| Compound | Case | Method | Magnitude of ν$_{imag}$ [cm⁻¹] | Hafnium–aluminum interatomic distance for the additional bond joining the reactants [angstrom] | Mayer bond index of the additional Hf–Al bond joining the two reactants | Hydrogen–aluminum interatomic distance for the additional bond joining the reactants [angstrom] | Mayer bond index of the additional H–Al bond joining the two reactants | q$_{Hirshfeld}$ (first reactant fragment) [e] |
|---|---|---|---|---|---|---|---|---|
| first-order saddle point on the gas-phase ligand-exchange pathway from HfH$_{3}$(CH$_{3}$O) + AlH$_{3}$ to HfH$_{4}$ + AlH$_{2}$(CH$_{3}$O) | singlet path | ωB97X-D3(BJ) | 304 | 2.81 | 0.31 | 1.68 | 0.58 | 0.11 |